strontium lutetium oxide [Pnma] | HSE | calculated band-gap energy 5.30 eV
TlLaTiO4 [P4/nmm] | HSE | calculated band-gap energy 3.57 eV
ZnGa2P4H4 [I-4] | HSE | calculated band-gap energy 3.02 eV
C14 YRu2 | r²SCAN | calculated band-gap energy 0.00 eV [experiment: band gap 0 eV (C14, a metal, no gap)]
LTON [P212121] | HSE06+D3 | calculated band-gap energy 2.65 eV
Sr2CrWO8 [I-4] | HSE | calculated band-gap energy 4.17 eV
In3AsSe3 [Cm] | HSE | calculated band-gap energy 0.91 eV
Ca7La16BeSn8O48 [P1] | r²SCAN | calculated band-gap energy 4.52 eV